HSE06 run on La4RhIn (C2/c), (001) surface, 8.4 Å film finished: calculated Eg = 0.00 eV
PBE0@PBE run on ordered Ga0.75Al0.25As(11-20) surface (P3m1), slab thickness = 6.0 Å finished: calculated Eg = 2.22 eV [experimental value: Ga0.75Al0.25As (alloy, F-43m): band gap = 1.81 eV (film, 300 K, direct, reflectivity)]
HSE12s run on PdAu2Sn4 intermetallic (C2/m), (010) surface plane, slab thickness = 8.3 Å finished: calculated Eg = 0.00 eV
LDA run on KH (Fm-3m) finished: calculated Eg = 3.05 eV
r²SCAN run on HfTiSi, (101) film, about 10 Å thick (on the ordered crystal's own axes), with Ta for the outermost Ti finished: calculated Eg = 0.00 eV
HSE06 run on lanthanum cobalt germanide LaCoGe2 (Cmcm) finished: calculated Eg = 0.00 eV
HSE06 run on barium strontium tin oxide Ba3SrSn2O8 (Cm) finished: calculated Eg = 4.42 eV
HSE06+D3(BJ) run on silver sulfide AgS2 (Fmmm), two-dimensional (2D) nanosheet, thickness of 3 layers finished: calculated Eg = 0.00 eV
PBEsol run on Nb2Mo8CuPtAl4 (Cm) finished: calculated Eg = 0.00 eV
PBEsol run on pyroxene SrCoGe2O6(001) surface, slab thickness = 7.9 Å finished: calculated Eg = 0.37 eV
r2SCAN+rVV10 run on CuBiSeTe (R-3m), two-dimensional (2D) nanosheet, thickness of 2 layers finished: calculated Eg = 0.65 eV
HSE06 run on lanthanum hafnium niobium nitride LaHfNbN3 (P21/m), (100) surface plane, slab thickness = 5.6 Å finished: calculated Eg = 0.00 eV
HSE06 run on Ta2Nb2AsP7 (P1) finished: calculated Eg = 0.00 eV
HSE06 run on RuCuAl3 intermetallic (I4mm) finished: calculated Eg = 0.00 eV
r2SCAN+SOC run on Pt2Pd5 intermetallic (C2/m), (001) surface plane, slab thickness = 12.2 Å finished: calculated Eg = 0.00 eV
HISS run on Ti3Nb2Ru5 intermetallic (P2/m), (110) surface plane, slab thickness = 5.6 Å finished: calculated Eg = 0.00 eV
HSE12 run on Mg2Zn3Al2 intermetallic (C2/m), (110) surface plane, slab thickness = 11.1 Å finished: calculated Eg = 0.00 eV
HSE06 run on potassium cadmium oxide K2CdO2 (Pbcn), (010) surface plane, slab thickness = 6.1 Å (remark: doubtful: the cells may differ in a second way, such as a distortion that only some of them made, so their differences needn't come from the stated change) finished: calculated Eg = 1.55 eV
HISS run on Mn2Fe5Al (I4/mmm), (100) surface, 9.7 Å film finished: calculated Eg = 0.00 eV
HSE06 run on titanium tantalum germanide Ti2TaGe (P4/mmm), (110) surface plane, slab thickness = 7.0 Å finished: calculated Eg = 0.00 eV
r2SCAN+SOC run on ordered Si0.5Sn0.5(001) surface (Fmmm), H-terminated 11.0 Å slab finished: calculated Eg = 0.17 eV
HSE06 run on FePtPdNi (I-4m2), (100) surface, 3.8 Å film finished: calculated Eg = 0.00 eV
LDA run on Fe2NiTe2 (Ibam), sheet, 1 layer finished: calculated Eg = 0.00 eV
DD-RSH-CAM run on gold indium telluride AuInTe2 (I-42m) finished: calculated Eg = 1.94 eV